Relaxed structures from a DFT study of interstitial C near the interface of SiO2 on the polar faces of 4H-SiC (model 3)

They can include metastable forms and reference structures, such as a clean host or a free molecule. Learned potentials proposed many of the starting structures, and made any amorphous part.

A periodic cell (C92H8O62Si119, charge +2), relaxed in r2SCAN:
281
Lattice="11.0972 0 0 -0.4268 11.089 0 -0.2774 0.1456 26.3739" pbc="T T T"
C 7.999 0.785 0.61
C 4.094 4.496 0.638
C 3.274 7.478 0.57
C 5.508 9.679 0.594
C 0.033 0.048 0.721
C 5.005 1.529 0.699
C 10.118 3.014 0.709
C 7.094 3.75 0.683
C 1.144 5.223 0.748
C 6.307 6.71 0.748
C 1.95 2.185 0.758
C 9.289 5.963 0.775
C 0.331 8.166 0.787
C 8.52 8.969 0.807
C 2.405 10.405 0.82
Si 9.776 1.263 1.246
Si 6.706 2.026 1.315
Si 3.698 2.755 1.262
Si 0.718 3.501 1.334
Si 8.831 4.24 1.305
Si 5.825 4.987 1.317
Si 2.85 5.741 1.284
Si 8.027 7.196 1.343
Si 5.008 7.943 1.267
Si 7.179 10.175 1.327
Si 4.17 10.892 1.269
Si -0.113 6.453 1.368
Si 2.026 8.652 1.363
Si 10.235 9.441 1.403
Si 1.617 0.541 1.61
C 9.726 1.272 3.175
C 6.729 2.015 3.195
C 3.725 2.759 3.178
C 0.749 3.498 3.227
C 8.853 4.235 3.203
C 5.859 4.983 3.2
C 2.885 5.735 3.188
C 8.02 7.213 3.226
C 5.016 7.952 3.172
C 7.169 10.161 3.205
C 4.174 10.884 3.184
C -0.097 6.458 3.251
C 2.046 8.663 3.253
C 10.184 9.424 3.279
C 1.619 0.538 3.401
Si 6.307 0.292 3.84
Si 8.444 2.509 3.829
Si 5.441 3.257 3.826
Si 2.462 4.003 3.835
Si 7.58 5.474 3.839
Si 4.588 6.223 3.831
Si 6.73 8.431 3.837
Si 3.349 1.044 3.885
Si 0.317 1.791 3.896
Si 10.567 4.735 3.858
Si 1.612 6.945 3.877
Si 9.731 7.694 3.88
Si 3.748 9.167 3.856
Si 0.776 9.883 3.944
Si 8.885 10.649 3.859
C 6.319 0.291 5.737
C 8.454 2.512 5.731
C 5.46 3.258 5.726
C 2.48 4.002 5.739
C 7.593 5.477 5.737
C 4.604 6.222 5.733
C 6.737 8.429 5.738
C 3.349 1.042 5.773
C 0.337 1.786 5.78
C 10.586 4.739 5.755
C 1.625 6.951 5.773
C 9.733 7.693 5.773
C 3.758 9.171 5.757
C 0.779 9.898 5.819
C 8.883 10.647 5.757
Si 1.632 0.551 6.403
Si 9.731 1.284 6.379
Si 6.743 2.022 6.35
Si 3.761 2.774 6.375
Si 0.776 3.514 6.384
Si 8.88 4.246 6.359
Si 5.884 4.988 6.357
Si 2.906 5.724 6.384
Si -0.082 6.463 6.397
Si 8.024 7.2 6.375
Si 5.034 7.938 6.38
Si 2.061 8.668 6.418
Si 10.16 9.413 6.411
Si 7.174 10.146 6.372
Si 4.192 10.891 6.388
C 6.748 2.02 8.239
C 8.895 4.254 8.247
C 1.64 0.554 8.3
C 9.747 1.282 8.261
C 3.764 2.773 8.264
C 0.793 3.517 8.277
C 5.891 4.99 8.255
C 2.914 5.728 8.283
C -0.067 6.473 8.295
C 8.037 7.203 8.27
C 5.041 7.935 8.28
C 2.068 8.675 8.315
C 10.172 9.416 8.307
C 7.184 10.137 8.267
C 4.196 10.889 8.277
Si 7.184 3.754 8.844
Si -0.069 0.053 8.918
Si 8.037 0.78 8.858
Si 5.034 1.534 8.881
Si 2.069 2.284 8.922
Si 10.178 3.015 8.866
Si 4.183 4.492 8.903
Si 1.212 5.243 8.924
Si 9.323 5.983 8.904
Si 6.336 6.716 8.895
Si 3.342 7.441 8.945
Si 8.472 8.915 8.932
Si 5.476 9.656 8.906
Si 2.493 10.402 8.93
Si 0.362 8.194 8.953
C 8.044 0.771 10.734
C 10.191 3.015 10.745
C 7.197 3.756 10.721
C 5.032 1.532 10.776
C 2.08 2.292 10.838
C 4.185 4.492 10.812
C 1.218 5.252 10.832
C 9.343 5.99 10.813
C 6.352 6.72 10.794
C 5.485 9.65 10.808
C 2.502 10.408 10.835
C -0.485 11.146 10.828
C 3.347 7.439 10.871
C 0.379 8.206 10.879
C 8.494 8.907 10.861
Si 6.761 2.017 11.284
Si 8.915 4.246 11.328
Si 5.914 4.985 11.33
Si 9.732 1.302 11.351
Si 0.782 3.529 11.418
Si 7.198 10.144 11.409
Si 4.216 10.891 11.425
Si 1.654 0.561 11.45
Si 3.794 2.776 11.474
Si 2.914 5.711 11.506
Si -0.048 6.481 11.489
Si 8.05 7.175 11.489
Si 5.066 7.926 11.456
Si 2.09 8.7 11.514
Si 10.201 9.433 11.512
C 6.768 2 13.109
C 9.728 1.301 13.229
C 8.938 4.244 13.183
C 5.899 4.992 13.17
C 1.664 0.595 13.345
C 0.76 3.539 13.303
C 7.209 10.137 13.297
C 4.244 10.887 13.334
C -0.028 6.49 13.417
C 5.08 7.897 13.364
C 3.833 2.78 13.47
C 2.914 5.69 13.482
C 8.049 7.136 13.475
C 2.12 8.729 13.45
C 10.222 9.458 13.48
Si 6.373 0.332 13.817
Si 0.313 1.815 13.832
Si 8.395 2.578 13.787
Si 5.659 3.284 13.867
Si 10.562 4.764 13.931
Si 7.584 5.285 13.896
Si 4.676 6.143 13.943
Si 8.895 10.694 13.906
Si 3.406 1.027 13.965
Si 6.774 8.421 13.979
Si 3.873 9.168 14.028
Si 2.434 3.93 14.068
Si 1.687 7.008 14.068
Si 9.771 7.698 14.068
Si 0.863 10.001 14.098
C 7.059 3.796 15.178
O 0.097 1.916 15.443
O 6.597 0.624 15.46
O 4.941 5.846 15.549
O 8.71 11.058 15.525
O 3.474 0.853 15.592
O 10.2 4.816 15.552
H 9.788 7.7 15.551
O 6.695 8.558 15.617
O 2.09 3.636 15.694
O 1.793 7.232 15.7
O 4.158 9.184 15.683
O 1.072 10.248 15.745
Si 8.084 1.145 15.865
H 7.02 3.851 16.266
Si 1.041 2.655 16.532
Si 2.445 0.168 16.646
Si 5.455 8.842 16.641
Si 10.518 4.877 17.142
Si 4.699 5.989 17.146
O 1.712 1.445 17.348
O 8.25 1.722 17.327
Si 1.853 6.778 17.253
O 0.052 3.44 17.541
O 0.553 5.922 17.499
O 3.145 5.858 17.491
O 5.208 7.49 17.526
C 6.248 10.083 17.917
O 2.748 10.565 17.905
O 5.371 4.748 17.953
O 9.321 5.419 18.094
O 6.284 0.267 18.309
O 7.289 9.623 18.307
O 1.838 7.854 18.46
Si 7.41 1.446 18.683
O 6.722 2.829 19.105
Si 5.609 3.979 19.37
O 10.494 7.629 19.416
Si 9.597 6.268 19.484
Si 2.581 10.505 19.519
Si 0.882 8.206 19.741
O 8.482 1.028 19.799
O 1.144 9.814 19.881
O 8.141 6.719 19.987
O 3.828 9.581 20.023
O 4.4 3.146 20.056
O 3.103 0.86 20.257
O 6.074 5.133 20.395
O 10.334 5.226 20.502
O 5.826 7.849 20.495
Si 6.754 6.553 20.771
Si 3.786 2.059 21.098
Si 4.7 8.812 21.135
O 1.282 7.603 21.202
Si 8.802 1.461 21.307
O 9.236 3.003 21.409
Si 10.152 4.285 21.8
O 10.006 0.595 21.935
O 2.766 2.859 22.045
O 3.76 7.875 22.035
O 4.877 1.364 22.134
O 2.511 5.538 22.128
O 5.429 9.969 22.052
O 7.446 1.083 22.151
Si 2.35 7.14 22.319
O 7.055 6.48 22.358
O 0.46 3.904 22.505
Si 6.069 0.384 22.553
Si 2.052 4.118 22.758
O 9.315 5.091 22.906
O 8.838 9.584 23.25
Si 9.532 11.035 23.4
Si 8.096 5.949 23.452
O 1.971 7.526 23.888
O -0.102 11.107 24.063
O 8.73 7.218 24.218
O 2.488 4.2 24.336
O 5.847 11.197 24.332
O 9.008 0.772 24.423
Si 8.162 8.691 24.41
O 6.54 8.712 24.5
O 7.21 2.515 24.607
O 7.345 5.133 24.596
O 3.985 9.019 24.609
O 5.078 3.879 24.664
O 4.058 6.313 24.741
Si 3.158 7.653 25.036
Si 3.799 4.748 25.147
Si 5.367 9.642 25.127
Si 7.626 1.077 25.153
Si 6.599 3.876 25.228
Si 0.837 0.401 25.545
O 1.381 1.966 25.708
O 8.636 9.358 25.789
O 1.751 10.539 25.761
H 4.713 1.679 25.974
H 9.894 3.2 25.985
H 0.821 5.367 26.023
H 6.062 6.823 26.028
H 9.057 6.133 26.06
H 0.055 8.32 26.063

A periodic cell (C92H8O62Si119, charge -2), relaxed in r2SCAN:
281
Lattice="11.0972 0 0 -0.4268 11.089 0 -0.2774 0.1456 26.3739" pbc="T T T"
C 4.121 4.503 0.599
C 3.253 7.492 0.582
C 0.018 0.058 0.748
C 8.017 0.788 0.667
C 5.014 1.53 0.694
C 1.941 2.19 0.745
C 10.114 3.018 0.73
C 7.129 3.764 0.692
C 1.14 5.227 0.739
C 5.491 9.646 0.674
C 9.281 5.976 0.797
C 6.298 6.712 0.765
C 0.316 8.18 0.79
C 8.492 8.975 0.814
C 2.397 10.418 0.839
Si 3.701 2.761 1.224
Si 9.752 1.268 1.273
Si 6.724 2.027 1.31
Si 0.71 3.505 1.334
Si 8.837 4.249 1.329
Si 5.839 4.984 1.308
Si 2.855 5.747 1.255
Si 4.991 7.945 1.296
Si 4.174 10.887 1.278
Si -0.119 6.463 1.367
Si 8.011 7.207 1.353
Si 2.014 8.663 1.371
Si 10.208 9.451 1.402
Si 7.156 10.184 1.36
Si 1.607 0.551 1.616
C 9.71 1.284 3.2
C 6.709 2.027 3.199
C 3.705 2.769 3.158
C 0.729 3.508 3.227
C 8.839 4.246 3.221
C 5.842 4.987 3.197
C 2.867 5.738 3.173
C 7.997 7.222 3.235
C 4.99 7.948 3.197
C 7.148 10.168 3.236
C 4.15 10.896 3.195
C -0.115 6.468 3.251
C 2.021 8.674 3.26
C 10.157 9.434 3.28
C 1.595 0.553 3.406
Si 6.282 0.305 3.846
Si 8.42 2.518 3.839
Si 5.419 3.263 3.82
Si 2.442 4.01 3.825
Si 7.558 5.482 3.843
Si 4.566 6.223 3.832
Si 3.327 1.057 3.883
Si 0.293 1.802 3.905
Si 10.548 4.745 3.862
Si 1.593 6.953 3.87
Si 9.707 7.705 3.881
Si 6.704 8.44 3.851
Si 3.725 9.178 3.86
Si 0.749 9.895 3.943
Si 8.859 10.66 3.872
C 6.283 0.306 5.741
C 8.418 2.525 5.737
C 5.424 3.268 5.72
C 2.446 4.012 5.731
C 7.559 5.488 5.737
C 4.569 6.229 5.731
C 6.702 8.44 5.744
C 3.312 1.057 5.77
C 0.302 1.799 5.785
C 10.554 4.752 5.755
C 1.593 6.963 5.764
C 9.7 7.707 5.77
C 3.722 9.186 5.757
C 0.742 9.913 5.816
C 8.849 10.659 5.764
Si 1.593 0.565 6.409
Si 9.693 1.298 6.387
Si 6.703 2.035 6.356
Si 3.724 2.786 6.375
Si 0.74 3.526 6.388
Si 8.844 4.257 6.364
Si 5.847 4.997 6.358
Si 2.87 5.734 6.381
Si -0.116 6.478 6.395
Si 7.987 7.213 6.376
Si 4.995 7.949 6.38
Si 2.023 8.683 6.415
Si 10.123 9.428 6.417
Si 7.136 10.161 6.378
Si 4.153 10.907 6.391
C 6.694 2.034 8.236
C 8.845 4.267 8.243
C 5.839 5.002 8.244
C 1.584 0.57 8.299
C 9.691 1.298 8.258
C 3.712 2.787 8.255
C 0.738 3.53 8.272
C 2.86 5.741 8.269
C -0.118 6.492 8.281
C 7.986 7.219 8.256
C 4.986 7.95 8.267
C 2.014 8.692 8.301
C 10.119 9.435 8.303
C 7.13 10.156 8.263
C 4.14 10.907 8.271
Si 7.13 3.767 8.849
Si 10.964 0.075 8.933
Si 7.98 0.799 8.872
Si 4.979 1.55 8.892
Si 2.017 2.301 8.925
Si 10.12 3.023 8.88
Si 4.128 4.505 8.901
Si 1.155 5.258 8.917
Si 9.269 6 8.898
Si 6.282 6.731 8.888
Si 3.283 7.457 8.938
Si 8.415 8.931 8.932
Si 5.418 9.673 8.906
Si 2.437 10.418 8.932
Si 0.308 8.215 8.953
C 7.969 0.791 10.735
C 7.131 3.77 10.709
C 10.953 0.088 10.832
C 4.963 1.55 10.776
C 2.015 2.314 10.825
C 10.116 3.02 10.752
C 4.114 4.509 10.789
C 1.143 5.269 10.806
C 9.277 6.013 10.782
C 6.284 6.738 10.764
C 3.27 7.457 10.842
C 8.42 8.925 10.836
C 5.411 9.668 10.788
C 2.431 10.428 10.824
C 0.311 8.235 10.861
Si 6.69 2.036 11.313
Si 8.848 4.271 11.328
Si 5.846 5.005 11.323
Si 1.577 0.584 11.44
Si 9.634 1.317 11.423
Si 0.708 3.545 11.411
Si 4.991 7.941 11.437
Si 7.123 10.16 11.409
Si 4.145 10.905 11.442
Si 3.729 2.8 11.49
Si 2.837 5.728 11.484
Si -0.119 6.509 11.469
Si 7.979 7.191 11.482
Si 2.024 8.722 11.521
Si 10.117 9.458 11.509
C 6.682 2.016 13.123
C 8.873 4.288 13.148
C 5.829 5.008 13.128
C 1.571 0.623 13.306
C 9.582 1.331 13.327
C 0.676 3.558 13.279
C 4.988 7.902 13.301
C 7.115 10.145 13.259
C 4.165 10.899 13.331
C 2.821 5.71 13.419
C -0.099 6.529 13.371
C 7.971 7.157 13.424
C 10.118 9.486 13.438
C 3.755 2.807 13.469
C 2.046 8.757 13.451
Si 6.307 0.343 13.83
Si 0.203 1.833 13.817
Si 3.321 1.042 13.945
Si 8.254 2.681 13.874
Si 5.618 3.33 13.913
Si 10.486 4.808 13.887
Si 7.5 5.302 13.907
Si 4.593 6.156 13.874
Si 2.349 3.959 14.044
Si 1.612 7.031 14.046
Si 9.679 7.724 14.025
Si 6.672 8.42 13.961
Si 0.748 10.027 14.046
Si 8.757 10.688 13.977
Si 3.831 9.166 14.084
C 7.14 3.758 15.123
O 6.483 0.528 15.442
O 0.022 1.934 15.418
O 10.215 4.938 15.514
O 4.741 5.801 15.45
H 9.715 7.722 15.506
O 6.565 8.522 15.537
O 3.313 0.854 15.563
O 8.528 10.708 15.605
O 1.974 3.713 15.669
O 1.708 7.198 15.677
O 4.146 9.092 15.689
O 0.839 10.325 15.674
H 7.144 3.74 16.208
Si 0.917 2.726 16.499
Si 7.189 11.064 16.483
Si 2.217 0.227 16.59
Si 5.41 8.807 16.897
Si 10.541 4.957 17.102
Si 4.813 5.983 17.056
O 1.608 1.555 17.319
Si 1.892 6.825 17.251
O 8.032 1.229 17.425
O 5.741 7.223 17.386
O 6.505 9.968 17.421
O -0.145 3.442 17.48
O 0.755 5.744 17.521
O 3.298 6.14 17.566
O 5.371 4.619 17.712
O 2.33 10.55 17.834
O 9.386 5.615 18.014
O 4.307 9.01 18.141
O 1.62 7.927 18.379
Si 7.688 1.658 18.923
O 7.072 3.152 18.973
Si 5.686 3.969 19.146
C 4.042 9.454 19.445
Si 2.54 10.469 19.435
Si 9.661 6.229 19.508
O 4.471 3.004 19.591
O 10.456 7.641 19.582
O 6.644 0.661 19.654
O 9.07 1.654 19.782
Si 0.877 8.228 19.786
O 1.101 9.814 20.014
O 8.209 6.446 20.13
O 2.956 0.88 20.159
O 5.903 5.109 20.27
O 10.492 5.086 20.337
O 6.023 7.724 20.672
Si 3.852 2.069 20.769
Si 6.775 6.34 20.837
Si 4.873 8.855 20.897
Si 6.323 0.51 21.241
O 1.388 7.501 21.161
Si 9.075 1.677 21.388
O 5.059 1.435 21.645
O 5.661 10.08 21.728
O 3.03 3.031 21.787
Si 10.437 4.455 21.82
O 9.487 3.151 21.894
O 10.133 0.621 22.005
O 7.626 1.207 21.962
O 3.84 8.203 22.025
O 2.925 5.694 22.119
Si 2.551 7.279 22.258
O 0.79 4.136 22.436
O 7.087 6.022 22.41
Si 2.395 4.25 22.614
O 9.733 5.542 22.78
O 8.718 9.612 23.267
Si 8.311 5.871 23.43
Si 9.478 11.034 23.44
O 2.039 7.583 23.827
O -0.156 10.996 24.13
O 2.775 4.179 24.215
O 8.603 7.226 24.247
Si 8.027 8.696 24.406
O 9.013 0.821 24.465
O 6.423 8.588 24.542
O 5.365 4.248 24.61
O 7.956 4.797 24.572
O 7.07 2.401 24.679
O 3.928 9.14 24.698
O 5.956 11.081 24.664
O 4.098 6.44 24.781
Si 3.153 7.745 25.031
Si 3.959 4.854 25.105
Si 7.575 0.977 25.184
Si 6.806 3.874 25.214
Si 5.366 9.665 25.187
Si 0.798 0.394 25.562
O 1.334 1.971 25.7
O 8.54 9.373 25.782
O 1.725 10.557 25.791
H 4.749 1.658 25.969
H 9.865 3.194 26.006
H 0.806 5.366 26.014
H 6.043 6.858 26.045
H 9.031 6.138 26.082
H 0.038 8.338 26.066

A periodic cell (C92H8O62Si119, charge +2), relaxed in HSE06:
281
Lattice="11.0972 0 0 -0.4268 11.089 0 -0.2774 0.1456 26.3739" pbc="T T T"
C 7.998 0.784 0.649
C 4.09 4.493 0.633
C 3.268 7.481 0.584
C 5.507 9.68 0.619
C 0.031 0.05 0.745
C 5.004 1.531 0.714
C 10.115 3.012 0.734
C 7.101 3.758 0.692
C 1.945 2.184 0.771
C 1.139 5.22 0.762
C 9.285 5.962 0.801
C 6.303 6.712 0.759
C 0.326 8.166 0.804
C 8.515 8.976 0.828
C 2.401 10.408 0.831
Si 9.776 1.264 1.282
Si 6.702 2.032 1.336
Si 3.692 2.754 1.277
Si 8.832 4.241 1.335
Si 5.821 4.987 1.327
Si 2.846 5.739 1.294
Si 5.003 7.942 1.288
Si 4.164 10.895 1.293
Si 0.714 3.499 1.361
Si -0.116 6.452 1.391
Si 8.023 7.198 1.366
Si 2.02 8.655 1.384
Si 10.232 9.441 1.43
Si 7.175 10.173 1.365
Si 1.617 0.542 1.637
C 9.72 1.269 3.195
C 6.722 2.016 3.208
C 3.716 2.758 3.187
C 0.741 3.495 3.244
C 8.846 4.232 3.222
C 5.851 4.98 3.205
C 2.878 5.731 3.193
C 8.012 7.212 3.24
C 5.008 7.949 3.183
C 7.159 10.16 3.229
C 4.166 10.883 3.197
C -0.103 6.455 3.266
C 2.038 8.662 3.265
C 10.177 9.423 3.296
C 1.611 0.536 3.421
Si 8.436 2.506 3.848
Si 5.431 3.255 3.838
Si 2.453 4 3.85
Si 4.579 6.219 3.841
Si 6.296 0.292 3.858
Si 3.341 1.044 3.902
Si 0.308 1.788 3.918
Si 10.56 4.732 3.877
Si 7.571 5.471 3.852
Si 1.606 6.942 3.889
Si 9.724 7.691 3.896
Si 6.72 8.428 3.854
Si 3.74 9.166 3.87
Si 8.877 10.646 3.88
Si 0.768 9.88 3.962
C 6.305 0.287 5.745
C 8.441 2.505 5.74
C 5.447 3.251 5.73
C 2.467 3.996 5.746
C 7.581 5.469 5.742
C 4.592 6.216 5.734
C 6.724 8.423 5.744
C 3.335 1.038 5.782
C 0.324 1.78 5.793
C 10.575 4.733 5.764
C 1.616 6.946 5.775
C 9.723 7.689 5.78
C 3.746 9.168 5.761
C 0.768 9.893 5.829
C 8.871 10.641 5.767
Si 1.617 0.545 6.418
Si 9.718 1.277 6.393
Si 6.729 2.016 6.361
Si 3.747 2.768 6.384
Si 0.763 3.508 6.398
Si 8.868 4.236 6.368
Si 5.871 4.98 6.362
Si 2.894 5.717 6.39
Si -0.09 6.458 6.402
Si 8.012 7.194 6.377
Si 5.02 7.932 6.383
Si 2.049 8.663 6.424
Si 10.149 9.408 6.422
Si 7.161 10.142 6.38
Si 4.178 10.886 6.396
C 6.732 2.01 8.242
C 8.883 4.239 8.247
C 5.873 4.978 8.248
C 1.62 0.545 8.309
C 9.729 1.271 8.265
C 3.746 2.764 8.264
C 0.775 3.505 8.285
C 2.897 5.717 8.28
C -0.076 6.466 8.289
C 8.024 7.193 8.259
C 5.022 7.925 8.271
C 2.052 8.666 8.311
C 10.159 9.411 8.31
C 7.168 10.131 8.265
C 4.176 10.882 8.277
Si 7.168 3.746 8.845
Si -0.093 0.049 8.937
Si 8.021 0.773 8.867
Si 5.016 1.527 8.885
Si 2.054 2.274 8.932
Si 10.16 2.995 8.882
Si 4.165 4.48 8.904
Si 1.196 5.23 8.925
Si 9.313 5.971 8.888
Si 6.32 6.704 8.881
Si 3.322 7.429 8.94
Si 8.457 8.905 8.925
Si 5.457 9.647 8.898
Si 2.473 10.393 8.932
Si 0.347 8.186 8.953
C 8.021 0.761 10.738
C 7.179 3.748 10.71
C 5.011 1.523 10.771
C 2.063 2.278 10.842
C 10.169 2.985 10.761
C 4.161 4.478 10.801
C 1.199 5.233 10.827
C 9.338 5.975 10.773
C 6.334 6.706 10.761
C 8.476 8.892 10.835
C 5.46 9.637 10.787
C 2.476 10.396 10.83
C -0.521 11.145 10.845
C 3.321 7.423 10.856
C 0.364 8.199 10.871
Si 6.741 2.013 11.284
Si 8.902 4.239 11.314
Si 5.89 4.977 11.319
Si 1.625 0.549 11.449
Si 9.687 1.285 11.422
Si 0.759 3.508 11.421
Si 8.043 7.148 11.44
Si 5.044 7.907 11.415
Si 7.178 10.127 11.38
Si 4.192 10.88 11.409
Si 3.778 2.766 11.485
Si 2.893 5.693 11.498
Si -0.064 6.47 11.467
Si 2.074 8.688 11.511
Si 10.176 9.423 11.503
C 6.741 1.993 13.097
C 8.937 4.25 13.14
C 5.876 4.981 13.139
C 1.628 0.58 13.337
C 9.637 1.295 13.349
C 0.735 3.514 13.306
C 5.059 7.87 13.305
C 7.177 10.102 13.256
C 4.223 10.875 13.306
C -0.034 6.484 13.386
C 8.053 7.097 13.371
C 3.817 2.768 13.48
C 2.891 5.672 13.475
C 2.115 8.718 13.461
C 10.192 9.443 13.452
Si 6.366 0.326 13.761
Si 0.262 1.791 13.843
Si 6.779 8.35 13.846
Si 3.378 1.007 13.942
Si 8.311 2.649 13.853
Si 5.672 3.293 13.892
Si 10.544 4.762 13.892
Si 7.563 5.257 13.877
Si 4.662 6.125 13.905
Si 8.834 10.641 13.946
Si 9.743 7.676 14.009
Si 3.893 9.155 14.001
Si 2.411 3.906 14.06
Si 1.668 6.993 14.057
Si 0.826 9.982 14.073
C 7.192 3.722 15.106
O 6.548 0.531 15.389
O 0.098 1.862 15.459
O 10.26 4.857 15.533
O 4.901 5.901 15.532
H 9.729 7.665 15.492
O 6.786 8.306 15.483
O 3.406 0.788 15.571
O 4.294 9.137 15.649
O 8.582 10.607 15.602
O 2.062 3.628 15.7
O 1.745 7.2 15.705
O 0.986 10.224 15.735
H 7.207 3.746 16.19
Si 7.252 11.05 16.376
Si 1.013 2.646 16.522
Si 5.632 8.743 16.515
Si 2.352 0.145 16.617
Si 10.553 4.895 17.114
Si 4.738 6.049 17.121
O 8.126 1.236 17.326
Si 1.858 6.798 17.261
O 6.398 9.99 17.305
O 1.691 1.445 17.356
O -0.007 3.419 17.522
O 3.205 5.981 17.543
O 5.344 7.511 17.531
O 0.635 5.851 17.58
O 4.895 1.229 17.794
O 5.391 4.801 17.948
O 2.64 10.529 17.891
O 9.354 5.487 18.044
C 5.823 1.166 18.397
O 1.796 7.9 18.455
Si 7.68 1.807 18.719
O 7.182 3.289 18.973
Si 5.796 4.132 19.349
Si 9.613 6.303 19.443
O 10.488 7.678 19.43
Si 2.582 10.532 19.505
Si 0.882 8.238 19.756
O 8.507 1.166 19.888
O 8.148 6.766 19.924
O 4.837 2.989 20.017
O 3.894 9.676 19.98
O 1.176 9.842 19.956
O 3.203 0.921 20.191
O 6.05 5.272 20.432
O 10.309 5.232 20.458
O 5.893 7.955 20.546
Si 6.814 6.657 20.793
Si 3.926 2.086 21.055
Si 4.724 8.901 21.124
O 1.263 7.621 21.212
Si 8.819 1.539 21.441
O 9.264 3.067 21.545
O 2.911 3.032 21.836
Si 10.231 4.355 21.804
O 9.995 0.605 21.989
O 3.742 7.993 21.996
O 2.588 5.632 22.116
O 5.451 10.038 22.055
O 7.429 1.152 22.19
O 4.864 1.376 22.206
Si 2.364 7.22 22.32
O 0.57 3.939 22.404
O 7.194 6.527 22.352
Si 6.075 0.421 22.629
Si 2.153 4.186 22.677
O 9.494 5.227 22.928
O 8.848 9.579 23.285
Si 8.199 5.973 23.471
Si 9.536 11.027 23.453
O 1.985 7.578 23.886
O -0.099 11.116 24.097
O 2.567 4.174 24.255
O 8.736 7.235 24.308
O 8.995 0.77 24.445
O 5.852 11.2 24.366
O 7.455 5.059 24.534
O 6.533 8.721 24.5
Si 8.153 8.704 24.451
O 7.191 2.49 24.64
O 3.99 9.029 24.631
O 5.129 3.942 24.66
O 4.037 6.329 24.747
Si 3.821 4.758 25.142
Si 3.154 7.671 25.059
Si 7.629 1.071 25.206
Si 6.638 3.884 25.237
Si 5.368 9.637 25.162
Si 0.838 0.41 25.583
O 1.376 1.973 25.739
O 8.593 9.394 25.822
O 1.75 10.553 25.79
H 4.714 1.681 25.991
H 9.891 3.196 26.012
H 0.807 5.36 26.039
H 6.056 6.832 26.039
H 9.053 6.128 26.088
H 0.047 8.32 26.082
